According to r2SCAN+rVV10 with HSE06 band edges, an As dopant on a Te site (As_Te) in GeNb2Te4 [P21/c] (Wyckoff site 4e at 0.06, 0.01, 0.38, growth conditions giving the lowest defect formation energy) has a ΔHf (EF = E_VBM + Eg/2) of 0.53 eV. According to HSE06, the (110) facet of AgTiO(AsO4) [C2/c] (outermost layer O, subsurface AgOAs, from the bulk band edges) has an electron affinity of 4.59 eV. According to r2SCAN with HSE06 band edges, Li on Zn's site in Bi2ZnZrO6 [R3] (in the growth that favours it most) has a ΔHf (EF = E_VBM + Eg/2) of -0.27 eV. According to r²SCAN, the (001) facet of YAgHfS4 [Imma] (outermost layer Ag, subsurface 2 S, from the bulk band edges) has an IP of 5.43 eV. According to HSE06, the (001) facet of Ag2Ni2TeO6 [C2/m] (outermost layer a half-occupied layer of Ag, subsurface 3 O, from the bulk band edges) has an electron affinity of 2.34 eV. At the r²SCAN level, the (001) facet of SrCa2In2Ge [Cmcm] (outermost layer In, subsurface Ca) shows an isotropic surface stress f (tensile positive) of 0.0 N/m. According to r2SCAN+rVV10 with HSE06 band edges, Se on As's site in BaAgAs [P63/mmc] (in the growth that favours it most) has a ΔHf (EF = E_VBM + Eg/2) of 1.51 eV. At the r2SCAN with HSE06 band edges level, a C dopant on an O site (C_O) in Ag3BiO3 [I41] (Wyckoff 8b, (x, y, z) = (0.04, 0.91, 0.66)) shows an emission linewidth at room temperature for hole capture by the -2 charge state of 0.31 eV.